Simulation summary

Q: What does the RPA on a reaction (on r2SCAN's orbitals) give for PtRh₃Mn₄ (P4/mmm)?
A: The ΔE_rxn for Mn(s) release (RPA) is 0.77 eV per Mn atom.